DFT results

interfacial In dangling bond backed by two P and one O, with Cl added, in Al$_2$O$_3$ on In-terminated InP(001), d = 0.4 Å into InP, measured from interface 1 (Al$_2$O$_3$ on the upper, cation-terminated (001) face of InP); HISS (remark: one site in one model; shallow levels aren't counted; a lower structure may be missing; the passivant also bonds to other atoms); defect charge q stable over the whole InP bandgap: 0.00 e